DFT results

compound  symmetry  theory  remark  energy relative to the Cmcm structure [meV/atom]
cubic SZO  Pm3̄m  LAK  doubtful: it includes the strain energy of another functional's geometry  41.83
CuO2  Fd-3m  PBEsol  doubtful: it includes the strain energy of another functional's geometry  14.43